Calculated properties

| Compound | System | Theory | Remark | Hf-177 isotropic HFCC [MHz] | Axial part (A∥ − A_iso)/2 of the ¹⁷⁷Hf hyperfine tensor [MHz] |
|---|---|---|---|---|---|
| m-hafnium dioxide | silver interstitial (Ag(i)), charge +2, spin 1/2, about Ci symmetry, nucleus: Hf with 7 O at 2.04 to 2.22 Å, 2.99 Å from the atom with the most spin, mean of 2 alike | r2SCAN on HSE06 geometries | hardly checked against measurements for such a metal; the isotropic part lacks core polarization | -6.10 | -0.24 |